Simulation summary

Calculations on NiLa2S4 (Fmmm) with LDA yield a net spin moment of 0.00 μ_B/atom.
Calculations on MnHg3Se4 (P-43m) (+1% biaxial strain in the (111) plane) with AM05+SOC yield a net spin moment of 0.62 μ_B/atom.
Calculations on RuTaK2O6 (Fm-3m) with PBEsol (remark: not the ground state) yield a net spin moment of 0.13 μ_B/atom.
With TM, we obtain for Ni5FeV2 (Cmmm) a net spin moment of 0.23 μ_B/atom.